DFT results

* Rb$_2$Rh$_4$SiAs$_3$ [#38]: r²SCAN shear modulus 33 GPa, Young's modulus 81 GPa
* CuSO$_3$F [#61]: HSE06+D3 net magnetic moment 0.0 μB/atom
* Ca2TeSe [R-3m]: HSE theoretical least direct gap 3.29 eV, theoretical band gap with spin-orbit coupling 2.03 eV
* c-TiS$_2$: r2SCAN+rVV10 elongation of the equilibrium shape 1, flatness of the equilibrium shape 1, mean surface energy of the equilibrium shape 0.67 J/m², formation energy of a 5 nm particle -1.394 eV per atom, sphericity of the equilibrium shape 0.91
* MgZnO2 [Fd-3m]: r²SCAN volume 9 Å³/atom
* Cs$_7$Ca$_2$H$_{11}$ [#12], (321) surface: r2SCAN+rVV10 surface energy 0.3 J/m2
* Mg$_2$Ir$_5$BeB$_2$ [#127]: r²SCAN bulk modulus 239 GPa
* V$_8$O$_9$ [#2]: HSE theoretical band gap 1.4 eV
* K$_4$Ge$_3$Si$_{16}$B$_4$ [#218], V$_{Si}$ (q = 0), Si-rich limit: r²SCAN formation energy 3.1 eV
* CsSr3Ge4 [Pmmn]: r²SCAN shear modulus 21 GPa, Young's modulus 49 GPa
* wurtzite BAs, H$_{i}$: the study of a defect (r2SCAN, against HSE06's band edges) defect's formation energy in mid-gap, under the growth that favours it 2.64 eV
* MgTlAs [#11], temperature: 300: r²SCAN lattice thermal conductivity in its best direction at 300 K by the Boltzmann equation in r2SCAN 1.35 W/(m K), mean lattice thermal conductivity with one isotope of each element at 300 K by the Boltzmann equation in r2SCAN 1.18 W/(m K), share of the heat-carrying phonons' scattering that is by four-phonon collisions at 300 K by the Boltzmann equation in r2SCAN 13.0 %, free path beyond which half of the heat is carried at 300 K by the Boltzmann equation in r2SCAN 8.2 nm, lattice thermal conductivity along a at 300 K by the Boltzmann equation in r2SCAN 1.33 W/(m K), lattice thermal conductivity along b at 300 K by the Boltzmann equation in r2SCAN 1.33 W/(m K)